We ran r2SCAN + one-dimensional multiphonon theory with HSE06 coupling on a Mn atom occupying a Ga lattice site in gallium mononitride (net spin 4 μB at charge 0 and 5 μB at charge -1) (remark: such values missed their lab check badly, and real capture can be far faster) and found that its σn(T = 300 K) for direct multiphonon capture of an electron at a defect of charge 0 is 5.4e-18 cm².
We ran r2SCAN + one-dimensional multiphonon theory with HSE06 coupling on a Li interstitial defect in monoclinic hafnium(IV) oxide (P2_1/c) (net spin 1 μB at charge 0 and 0 μB at charge -1) (remark: one charge is never the lowest (negative U); one charge would lose its carrier to a band; near or past the s-wave limit, so it only shows fast capture; such values missed their lab check badly, and real capture can be far faster) and found that its σn(T = 300 K) for direct multiphonon capture of an electron at a defect of charge 0 is 5.1e-17 cm².
We ran HISS + one-dimensional multiphonon theory with HSE06 coupling on Be on C's site in 4H-SiC (P63mc) (on the quasi-cubic site of C, net spin 0 μB at charge +4 and 1 μB at charge +3) (remark: it has rearranged away from the named sites; an unsure charge correction; the repulsion is overstated; such values missed their lab check badly, and real capture can be far faster) and found that its direct MPE hole capture cross section at 300 K (initial charge +3) is 1.2e-22 cm².
We ran DD-r2SCAN + one-dimensional multiphonon theory with HSE06 coupling on a defect pair of a substitutional B dopant and a substitutional Zn dopant in elemental silicon (net spin 0 μB at charge -1 and 1 μB at charge -2) (remark: the pair isn't bound at some charges; such values missed their lab check badly, and real capture can be far faster) and found that its σn(T = 300 K) for direct multiphonon capture of an electron at a defect of charge -1 is 1.3e-16 cm².
We ran r2SCAN + one-dimensional multiphonon theory with HSE06 coupling on a Mg atom occupying a Si lattice site in β-trisilicon tetranitride (net spin 1 μB at charge -1 and 0 μB at charge -2) (remark: from an extrapolated curve; near or past the s-wave limit, so it only shows fast capture; such values missed their lab check badly, and real capture can be far faster) and found that its direct MPE hole capture cross section at 300 K (initial charge -2) is 1.6e-13 cm².
We ran r2SCAN + one-dimensional multiphonon theory with HSE06 coupling on a Zn-on-Ga antisite in indium gallium zinc oxide (P2/m) (with its cations ordered, net spin 2 μB at charge +1 and 1 μB at charge 0, in a metastable form at charge +1) (remark: one charge would lose its carrier to a band; depends on the cell's size; near or past the s-wave limit, so it only shows fast capture; such values missed their lab check badly, and real capture can be far faster) and found that its direct MPE hole capture cross section at 300 K (initial charge 0) is 7.5e-18 cm².
When a defect pair of a F interstitial defect and a H interstitial defect in alpha-quartz silicon(IV) oxide (net spin 1 μB at charge -1 and 0 μB at charge -2) is calculated with r2SCAN + one-dimensional multiphonon theory with HSE06 coupling (remark: one charge is never the lowest (negative U); the pair isn't bound at some charges; the repulsion is overstated; such values missed their lab check badly, and real capture can be far faster), the σn(T = 300 K) for direct multiphonon capture of an electron at a defect of charge -1 is 3.6e-18 cm².